compound	space group	case	functional	remark	result
barium palladium antimonide (BaPd2Sb2)	I4/mmm	at the r2SCAN equilibrium geometry	DFT-HSE06	without dispersion, so weakly bound layers or chains may lie too far apart	Sharvin conductance per unit area through the (001) plane 0.535 ×10¹⁵ S/m²; Sharvin conductance per unit area through the (100) plane 0.445 ×10¹⁵ S/m²; Sharvin conductance per unit area through the (110) plane 0.431 ×10¹⁵ S/m²; Sharvin conductance per unit area through the (101) plane 0.461 ×10¹⁵ S/m²; Sharvin conductance per unit area through the (111) plane 0.445 ×10¹⁵ S/m²
B2 LaIn	-	at the r2SCAN equilibrium geometry	LAK	the lattice has imaginary phonons at 295 K in one or more functionals	Sharvin conductance per unit area through the (001) plane 0.213 ×10¹⁵ S/m²; Sharvin conductance per unit area through the (110) plane 0.217 ×10¹⁵ S/m²; Sharvin conductance per unit area through the (111) plane 0.213 ×10¹⁵ S/m²
strontium ruthenium germanide (SrRu2Ge2)	I4/mmm	at the r2SCAN equilibrium geometry	r2SCAN + spin-orbit coupling	-	Sharvin conductance per unit area through the (001) plane 0.228 ×10¹⁵ S/m²; Sharvin conductance per unit area through the (100) plane 0.284 ×10¹⁵ S/m²; Sharvin conductance per unit area through the (110) plane 0.291 ×10¹⁵ S/m²; Sharvin conductance per unit area through the (101) plane 0.292 ×10¹⁵ S/m²; Sharvin conductance per unit area through the (111) plane 0.294 ×10¹⁵ S/m²
9R Li	R-3m	r2SCAN structure	DFT-r2SCAN	-	Sharvin conductance per unit area through the (0001) plane 0.783 ×10¹⁵ S/m²; Sharvin conductance per unit area through the (10-10) plane 0.760 ×10¹⁵ S/m²; Sharvin conductance per unit area through the (11-20) plane 0.783 ×10¹⁵ S/m²; Sharvin conductance per unit area through the (10-11) plane 0.760 ×10¹⁵ S/m²
lithium nickel silicide (LiNi2Si)	Fm-3m	-	RPBE	not checked against measurements	Sharvin conductance per unit area through the (001) plane 1.11 ×10¹⁵ S/m²; Sharvin conductance per unit area through the (110) plane 1.15 ×10¹⁵ S/m²; Sharvin conductance per unit area through the (111) plane 1.18 ×10¹⁵ S/m²; ⟨G/A⟩ in the ballistic limit, averaged over all plane normals 1.15 ×10¹⁵ S/m²
tantalum nickel telluride (TaNi2Te2)	Pnma	r2SCAN-optimized geometry with lattice parameters b < a < c	DFT-r2SCAN	without dispersion, so weakly bound layers or chains may lie too far apart	Sharvin conductance per unit area through the (001) plane 0.0539 ×10¹⁵ S/m²; Sharvin conductance per unit area through the (100) plane 0.399 ×10¹⁵ S/m²; Sharvin conductance per unit area through the (010) plane 0.406 ×10¹⁵ S/m²; Sharvin conductance per unit area through the (110) plane 0.410 ×10¹⁵ S/m²; Sharvin conductance per unit area through the (101) plane 0.376 ×10¹⁵ S/m²; Sharvin conductance per unit area through the (011) plane 0.399 ×10¹⁵ S/m²
Sr-Pd-Al compound Sr2Pd2Al	Fdd2	r2SCAN-relaxed structure, c < a < b	DFT-HSE06	-	Sharvin conductance per unit area through the (111) plane 0.213 ×10¹⁵ S/m²
ZrIrSn	P-62m	r2SCAN structure	DFT-HSE06	-	Sharvin conductance per unit area through the (0001) plane 0.359 ×10¹⁵ S/m²; Sharvin conductance per unit area through the (10-10) plane 0.0376 ×10¹⁵ S/m²; Sharvin conductance per unit area through the (11-20) plane 0.0380 ×10¹⁵ S/m²; Sharvin conductance per unit area through the (10-11) plane 0.310 ×10¹⁵ S/m²
scandium ruthenium germanide (Sc4Ru7Ge6)	Im-3m	at the r2SCAN equilibrium geometry	DFT-r2SCAN	-	Sharvin conductance per unit area through the (001) plane 0.304 ×10¹⁵ S/m²; Sharvin conductance per unit area through the (110) plane 0.308 ×10¹⁵ S/m²; Sharvin conductance per unit area through the (111) plane 0.310 ×10¹⁵ S/m²
Ca-Hg-Pb compound CaHgPb	P63/mmc	at the r2SCAN equilibrium geometry	r2SCAN + spin-orbit coupling	-	Sharvin conductance per unit area through the (0001) plane 0.197 ×10¹⁵ S/m²; Sharvin conductance per unit area through the (10-10) plane 0.267 ×10¹⁵ S/m²; Sharvin conductance per unit area through the (11-20) plane 0.272 ×10¹⁵ S/m²; Sharvin conductance per unit area through the (10-11) plane 0.278 ×10¹⁵ S/m²
Pd3P	Pnma	r2SCAN structure, axes c < a < b	DFT-r2SCAN	-	Sharvin conductance per unit area through the (001) plane 0.446 ×10¹⁵ S/m²; Sharvin conductance per unit area through the (100) plane 0.441 ×10¹⁵ S/m²; Sharvin conductance per unit area through the (010) plane 0.389 ×10¹⁵ S/m²; Sharvin conductance per unit area through the (110) plane 0.442 ×10¹⁵ S/m²; Sharvin conductance per unit area through the (101) plane 0.434 ×10¹⁵ S/m²; Sharvin conductance per unit area through the (011) plane 0.427 ×10¹⁵ S/m²
hafnium arsenide (HfAs2)	Pnma	r2SCAN-optimized geometry with lattice parameters b < a < c	r2SCAN + spin-orbit coupling	-	Sharvin conductance per unit area through the (111) plane 0.0742 ×10¹⁵ S/m²